Calculated properties

## LiNi$_{4}$Au$_{2}$Cd (#47)
DFT-LDA results
formation energy: 0.1 eV/atom

## Ag$_{3}$AuCu$_{2}$Sn$_{2}$ (#6)
DFT (PBEsol) results
formation energy: 0.0 eV/atom